With HSE06 on r2SCAN geometries, we obtain for a Ga atom (bonded to 4 O at 1.82 to 1.84 Å) in amorphous In-Ga-Zn oxide (In:Ga:Zn = 10:1:1) (defect-free, quenched sample 1) (remark: such values missed their lab check; a learned potential made the glass) a ⁷¹Ga quadrupole coupling C_Q (eQV_zz/h) of -12.2 MHz. Calculations on the gas-phase dissociation Mg(iPr-amd) → Mg + iPr-amd (iPr-amd: N,N'-diisopropylacetamidinato) with PBE0-D3(BJ)//ωB97X-D3(BJ) (remark: not checked against measurements) yield a BDE at 0 K of 2.53 eV. Calculations on interstitial Ta in galena (PbS) in Fm-3m with r2SCAN+rVV10 with HSE06 band edges + a hydrogenic model with r2SCAN's band mass (remark: a lower state may be missing; spin-orbit coupling matters here, and is left out; less sure for a partly filled d or f shell; this method missed its lab check) yield a transition level (+3/+4) above Ev of 0.79 eV, a transition level (+3/+4) below Ec of 0.02 eV, a triple donor level (+2/+3) above Ev of 0.80 eV, a triple donor level (+2/+3) below Ec of 0.01 eV, a double donor level (+1/+2) above Ev of 0.80 eV and a double donor level (+1/+2) below Ec of 0.00 eV. With r2SCAN+rVV10, we obtain for the reaction [C4H9O3P]H* + RuO4 → [C4H9O3P]ORuO2(OH)* at a full inhibitor layer of butylphosphonic acid (bound by BuPO3H2 + OH* → PC4H10O3* + H2O; 3.4 per nm²) on a-SiO₂ (4.1 OH/nm²) (1.45 nm² cell) (remark: one patch of a glass that a learned potential made; the slab has a lower form) a transition-state H–O distance (reacting atoms) of 1.15 Å, a transition-state C–O distance (reacting atoms) of 2.44 Å and a transition-state C–H distance (reacting atoms) of 1.44 Å. With r2SCAN, we obtain for substitutional Cl on Ni sites at the (011) twin boundary of MnP-type NiSi (substituting for Ni 2.8 Å from the boundary plane, one solute atom per 0.66 nm²) (remark: not checked against measurements) a segregation energy from substitutional solution in the NiSi bulk (negative when the solute is bound) of -0.24 eV. With harmonic transition-state theory on RPBE//rev-vdW-DF2, we obtain for CCHCHC(C)CC(ads) → CCHCHC(C)C(ads) + C(ads) on Ir(211) a lg(k_fwd/s⁻¹) at 200 °C of -6.8, a lg(k_fwd/s⁻¹) at 300 °C of -3.3, a lg(k_fwd/s⁻¹) at 400 °C of -0.9 and a base-10 logarithm of the per-site reverse rate constant in s⁻¹ at 300 °C and unit coverages of -4.9. With PBE0-D3(BJ)//ωB97X-D3(BJ), we obtain for the gas-phase bond fission of Si₂HCl₅ yielding SiCl₃SiHCl + Cl (parent molecule: pentachlorodisilane) (remark: not checked against measurements) a BDE at 0 K of 4.49 eV. Calculations on O vacancy in the vicinity of the a-Al₂O₃/a-ZrO₂ interface (1.8 Å into the amorphous ZrO2 from interface 1, at a site bonded to 4 Zr) with HSE06 (remark: one site in one model; shallow levels aren't counted; a lower structure may be missing) yield an equilibrium trap charge state with EF at Ev of a-ZrO₂ of 2 e and a stable charge state at the CBM of amorphous ZrO₂ of 0.00 e. Calculations on the surface reaction between Al(CH₃)₃Cl* and MoO₂Cl* giving Al(CH₃)₂Cl* and MoO₂(CH₃)Cl* on molybdenum (111) with RPBE//rev-vdW-DF2 (remark: this method puts whole depositions too far uphill) yield a ΔE of reaction with adsorbates at infinite separation of -0.95 eV. With HSE06 on r2SCAN+rVV10 geometries, we obtain for layered hexagonal (held flat) Al0.67Sc0.33N with Ga on 16.7% of the cation sites (clamped to the wurtzite phase's (0001) plane at -3% biaxial strain, one quasi-random Al24Sc16Ga8N48 cell) (remark: not checked against measurements) a ΔEv (Ev minus that of the wurtzite film, anion-referenced) of 1.23 eV and a conduction band minimum relative to that of the wurtzite film, aligned at the anions of -0.42 eV. Calculations on Al₀.₇₅Sc₀.₂₅N (wurtzite), Y content 8.33% of cation sites ((0001) film at -1% biaxial strain, one quasi-random Al32Sc12Y4N48 cell) with r2SCAN (remark: the same calculation in r2SCAN+rVV10 missed its lab check) yield a thickness-mode electromechanical coupling coefficient kt² of 13.2 %. Calculations on a surface Hf atom (bonded to 6 O, and to N of the adsorbate; 1.4 Å below the adsorbate-free surface's top heavy atom) beside intact adsorbed ZrCp(NMe2)3 on amorphous HfO2 with 6.7 OH per nm² (coverage 0.84 per nm²) with r2SCAN+rVV10 (remark: one small patch, and a learned potential made the glass; a bond of the surface opens) yield a minimum bond distance r_min(Hf–O) of 2.06 Å, a largest bonded Hf–O distance of 2.29 Å and an interatomic distance of the Hf-N bond (substrate to adsorbate) of 2.34 Å. With CCSD(T)//ωB97X-D3(BJ), we obtain for the gas-phase dissociative ionization e⁻ + PH2(NHtBu) → PH(NHtBu) + H⁺ + 2 e⁻ (remark: not checked against measurements) a thermochemical reaction threshold ΔE(0 K) of 16.78 eV. With PBEsol, we obtain for fcc-Rh bicrystal with interstitial C at the asymmetric Σ27 (1 4̄ 1)/(1̄1 4̄ 5) interface, 35.4° misorientation (site ranked 3 of 129 from the most stable by a learned potential, 1.09 solute atoms per nm²) (remark: not checked against measurements) an energy change on moving the solute from its most stable site in bulk Rh to this site (negative if bound) of -0.97 eV. Calculations on the reaction MoO₂Cl(OH)(g) + e⁻ → MoO₂Cl⁺(g) + OH⁻(g) + e⁻ with PBE0-D3(BJ)//ωB97X-D3(BJ) (remark: not checked against measurements) yield a thermochemical reaction threshold ΔE(0 K) of 12.28 eV. With r2SCAN, we obtain for a vacancy of N next to interstitial H in beta-Si3N4 in P63/m (charge -2, on the N site with 3 Si at 1.73 to 1.74 Å) (remark: such values missed their lab check) an initial-state EB(defective) − EB(pristine) for N 1s, averaged over 2 atoms 2.5 Å from the defect center of -1.82 eV, an initial-state EB(defective) − EB(pristine) for N 1s, averaged over 2 atoms 2.6 Å from the defect center of -0.98 eV, an initial-state N 1s BE shift vs. pristine bulk (one atom, 3.0 Å from defect center) of -1.52 eV, an initial-state EB(defective) − EB(pristine) for N 1s, averaged over 2 atoms 3.2 Å from the defect center of -1.47 eV, an initial-state N 1s core-level binding-energy shift relative to the perfect crystal (single atom 3.4 Å from the defect center, lower value of the 2 inequivalent sites at that distance) of -0.98 eV and an initial-state N 1s core-level binding energy shift relative to the pristine crystal, averaged over 2 atoms at 3.4 Å from the defect center (higher value of 2 inequivalent site types at that distance) of -0.91 eV.